DFT results

Formula, Space group, System, Functional, Remark, Result
a 5-atom Ag cluster on Mo(110), -, lowest heaped or upright form, r²SCAN+rVV10, -, "minimum Ag-Ag interatomic distance in the cluster 2.68 Å; shortest distance to a surface Mo atom 2.70 Å; total Bader charge of the cluster -0.89 e; sum of the Hirshfeld spin moments of the cluster atoms 0.0 μ_B; E_adh (vs. isolated cluster at its as-adsorbed geometry, positive if bound) 9.02 eV"
addition reaction RuO4 + NH3 → RuO2(NH2O)(OH) in the gas phase, -, -, r²SCAN-D4//ωB97X-D3(BJ), "not checked against measurements; part of the path wasn't followed, so the barrier may be higher", ΔH‡(298 K) relative to separated reactants on the singlet surface 82.0 kJ mol⁻¹
"3C-SiC:P (F-43m, [P] = 1.5×10²¹ cm⁻³, 3.12% of C sites)", -, "neutral dopants arranged periodically, fixed undoped r2SCAN cell, without spin-orbit interaction", LAK on r²SCAN geometries, the same calculation in HSE06 missed its lab check, optical mass m_opt of the unperturbed host bands filled to the same electron concentration 0.379 m0; bare plasma energy for the same number of electrons in the rigid bands of the undoped host 2.34 eV
amorphous In-Ga-Zn oxide (In:Ga:Zn = 4:1:1), -, "In atom (neighbours O at 2.07, 2.11, 2.13, 2.17, 2.19 and 2.47 Å; nearest metal In at 3.23 Å; 5.08 Å from the defect) at an O vacancy holding one H (charge 0; as H on metal; the missing O was bonded to 3 In and 1 Zn; nearest metals In at 1.9 Å, Ga at 1.9 Å, In at 2.5 Å, In at 3.0 Å and Zn at 3.0 Å)", LAK on r²SCAN geometries, a learned potential made the glass; the structure isn't a minimum in HSE06; it may ionize in a larger cell; this form is never the stable one in HSE06, Ns↑ − Ns↓ in the atom's PAW sphere 0.001 electrons; p component of the local spin magnetization in the PAW sphere 0.000 electrons; nd↑ − nd↓ in the atom's PAW sphere 0.000 electrons
amorphous indium gallium zinc oxide with an atomic ratio of In:Ga:Zn = 1:3:2, -, "H atom (neighbours Ga at 1.62 Å (which has 3 O), Ga at 1.84 Å (3 O); nearest O at 2.83 and 2.90 Å) at an O vacancy holding one H (charge 0; as H on metal; the missing O was bonded to 2 Ga and 1 Zn; nearest metals Ga at 1.8 Å, Ga at 1.9 Å, Zn at 2.6 Å, Ga at 3.5 Å and Zn at 3.6 Å)", LAK on r²SCAN geometries, not checked against measurements; a learned potential made the glass; this form is never the stable one in HSE06, A_iso(¹H) -0.6 MHz; principal value of A(¹H) with the smallest magnitude -12.3 MHz; intermediate-magnitude principal value of the ¹H hyperfine tensor -12.5 MHz; largest-magnitude eigenvalue of the ¹H hyperfine matrix 23.0 MHz
a-Al2O3 with an OH site density of 7.2 sites/nm², -, "reaction benzaldehyde → benzaldehyde* (bound by its C and its O), A = 1.11 nm² per cell", rev-vdW-DF2//r²SCAN+rVV10, r2SCAN+rVV10 missed its lab check on barriers; one patch of a glass that a learned potential made; the slab has a lower form, "ETS − EIS, with the adsorbed state as initial state (IS) 0.97 eV; transition-state energy relative to the separated reactants -0.11 eV"
bare (111)-oriented iridium surface, -, "In atom (in Cl2In; bonded to 2 Cl, and to 3 Ir of the surface) of reacted InCl3 (split into Cl2In (on Ir) and Cl (on Ir)), adsorbed at an areal density of 0.98/nm²", PBEsol ΔSCF on r²SCAN+rVV10 geometries, "its lab check passed, but had no case like this; its calibration, in a metal, may not carry over; other products may be lower", binding energy Eb of the indium 3d5/2 level with respect to the Fermi energy after calibration to one experimental line 443.93 eV
amorphous Si3N4 with 4.3 NH2 and 4.3 NH per 100 Å² of surface, -, "reaction [C2H3O2]* + MoOF4 → F* + [C2H3O2]MoOF3 at a full inhibitor layer of acetic acid (bound by AcOH + NH2* → C2H3O2* + NH3; 4.3 per nm²), A = 1.16 nm² per cell", HSE06-D3(BJ)//r²SCAN+rVV10, not checked against measurements; its edge-sharing tetrahedra may be unusually reactive; one patch of a glass that a learned potential made; the slab has a lower form, reaction energy between isolated reactants and isolated products -0.09 eV
Al(acac) adsorbed on Co(0001), -, acac: acetylacetonate, rev-vdW-DF2, -, net atoms-in-molecules (AIM) charge of the adsorbate 0.90 e; work function change upon adsorption at one adsorbate per 0.85 nm² -1.50 eV; maximum harmonic vibrational wavenumber of the adsorbate 3119 cm⁻¹
lone W atom adsorbed on Cu(100) with both in-plane lattice constants expanded by 1.5%, -, -, transition-state theory on PBEsol with r²SCAN+rVV10's prefactor, "not checked against measurements; functionals disagree on its spin; the prefactor is assumed, and may be tenfold off", rate constant kex(25 °C) per path for exchange with a surface atom 5.6e+06 s⁻¹; rate constant kex(100 °C) per path for exchange with a surface atom 7.6e+07 s⁻¹; rate constant kex(250 °C) per path for exchange with a surface atom 1.5e+09 s⁻¹; rate constant kex(400 °C) per path for exchange with a surface atom 7.7e+09 s⁻¹
[Co(H2O)6]²⁺ + C4H5NO4²⁻ = [Co(C4H5NO4)(H2O)3] + 3 H2O (aqueous), -, "ligand, in any protonation state: iminodiacetate", PBE0-D3(BJ)/SMD//B3LYP-D4 with no outer waters, the same calculation in ωB97M-V/SMD missed its lab check; the method's mean absolute error on like measurements is 8.8 log units, log10 of the stability constant at 25 °C 21.5
"amorphous SiOC (9 at.% C, no H, modeled as Si42C10O64)", -, "one HF molecule, energetically preferred site in one glass model, centered 2.62 Å from the nearest atom of the unperturbed network, closest approach H–O at 1.69 Å, guest at rest", r²SCAN+rVV10, "the glass is a bond-switching model; for the intact gas, which may also react with the glass", "highest harmonic normal-mode frequency of the gas species with the glass network fixed 3430 cm⁻¹; 2nd highest harmonic eigenfrequency of the guest with the glass immobilised 810 cm⁻¹; 3rd highest harmonic frequency of the guest (host atoms fixed) 680 cm⁻¹; guest harm. vib. freq. (4th highest, glass fixed) 220 cm⁻¹; guest harm. vib. freq. (5th highest, glass fixed) 170 cm⁻¹; guest harm. vib. freq. (6th highest, glass fixed) 110 cm⁻¹"
Si4O5N2/Si(001), -, N atom (bonded to 3 Si at 1.71 to 1.75 Å; 2.2 Å from the defect's centre; 0.3 Å into the amorphous Si4O5N2 from the interface) at interstitial H (charge -1; 1.9 Å into the Si from the interface) in a stack, HSE06 ΔSCF, atoms' shifts narrowly missed their lab check; one small model of the interface, N 1s core-level shift relative to the same atom in the defect-free structure -1.12 eV
"freestanding ZrO2 membrane with (001) faces and 3 cation layers, derived from the polar oIII polymorph (Pca2_1)", -, "polar axis [001], positive face: F⁻ added, negative face: O → F, 1 each per 27 Å²", r²SCAN+rVV10, not checked against measurements, "surface stress σs parallel to the 5.06 Å side of the cell (+ tensile, − compressive) 1.58 N/m; tension-positive surface stress at right angles to the cell's 5.06 Å side -0.56 N/m; abs. shear surface stress (along the 5.06 Å cell axis) 1.26 N/m"
single Ir adatom on a 1-ML pseudomorphic Ir film on Rh(111), -, -, GGA-PBEsol, the added element's arrangement is assumed, "nearest-neighbor Ir distance at the lowest-energy site 2.43 Å; Δz from the clean surface's topmost atom, at the most stable binding site 1.85 Å; net Bader charge at the lowest-energy adsorption site -0.04 e; magnitude of the Hirshfeld atomic spin population N↑ − N↓ of the adatom at the minimum-energy site 0.00 μ_B; hcp-hollow energy minus fcc-hollow energy -0.015 eV"
elementary step HCO* → CH* + O* at the Ni/Si-terminated (111) surface of NiSi, -, -, optB88-vdW//rev-vdW-DF2, not checked against measurements, "surface reaction energy ΔE, each adsorbate in its own cell -0.99 eV"
overlayer of HfO2 on (001)-oriented GaAs terminated by gallium atoms, -, Ga atom (bonded to 2 O at 1.82 to 1.88 Å and 2 As at 2.39 to 2.42 Å; 0.8 Å into the GaAs from the interface) in a stack, PBEsol ΔSCF on HSE06 geometries, atoms' shifts narrowly missed their lab check; one small model of the interface, core-level shift (CLS) of Ga 2p from its mean binding energy at interior sites of the GaAs -0.03 eV; initial-state contribution to the Ga 2p core-level shift relative to the mean line inside the GaAs -0.57 eV; final-state screening component of the Ga 2p XPS shift from the mean line in the bulk-like region of the GaAs 0.54 eV
"freestanding HfO2 membrane with (001) faces and 6 cation layers, derived from the polar oIII polymorph (Pca2_1)", -, "c polar, 52 Å² 1×2 cell, 2 × (OH⁻ on the P+ surface, H⁺ on the P− surface), 2 La replacing Hf in the outermost cation layer at P+, 1 oxygen vacancy per cell", r²SCAN+rVV10, this method missed its lab check; the doped film is only metastable with the dopants in the middle, relative energy of La at this site vs. the film center (negative if more stable here) -1.039 eV per La
2H-tungsten disulphide, "P6_3/mmc, No. 194", magnesium atom occupying a tungsten lattice site (Mg_{W}), DD-RSH-CAM, -, E(0/-1) - E_VBM 0.31 eV; E_CBM - E(0/-1) 1.31 eV; E(-1/-2) - E_VBM 0.96 eV; E_CBM - E(-1/-2) 0.66 eV
gas-phase reaction Ga(OEt)3 + H2O → Ga(OH)(OEt)2 + EtOH, -, -, ωB97M(2)//PBE0-D3(BJ), not checked against measurements, enthalpy of reaction at 298 K 1.4 kJ mol⁻¹
surface reaction RhCl(PF3)2* → Rh(PF3)2* + Cl* on the Si-terminated MnP-type RhSi(011) surface (axes b < a < c), -, -, r²SCAN+rVV10//rev-vdW-DF2, this method puts whole depositions too far uphill, "surface reaction energy ΔE, each adsorbate in its own cell -0.59 eV"
clean (100) surface of MgO, -, "C atom (bonded to 3 H and O) of intact adsorbed MeOH, adsorbed at an areal density of 0.71/nm²", HSE06 ΔSCF on r²SCAN+rVV10 geometries, -, C 1s core-electron binding energy (CEBE) from the adsorbate-free substrate's vacuum level on a scale anchored to one measured line 291.41 eV
hydroxylated α-cristobalite SiO2(101) with 4.9 single silanols per nm², -, "reaction O-H* + SiH2I2 → O-SiH2I* + HI (first ligand exchange), A = 1.63 nm² per surface cell", r²SCAN+rVV10, -, bond distance of the new Si-O bond in the product state 1.61 Å
"Si(100)-(2×1), with one H on each dimer atom", -, "surface Si atom (bonded to H and 2 Si, and to Cl of the adsorbate; 0.1 Å above the adsorbate-free surface's top heavy atom) beside reacted PCl3 (split into Cl2P (on Si) and Cl (on Si)), coverage 0.85 per nm²", r²SCAN on r²SCAN+rVV10 geometries, other products may be lower, Q_Bader of Si (ground state) 1.18 e; atoms-in-molecules (AIM) charge on Si with the core vacancy present and its charge counted 0.18 e